Calculated properties

SnCrF4 (I41md, tetragonal) by DFT-HSE06 => theoretical band gap 3.5 eV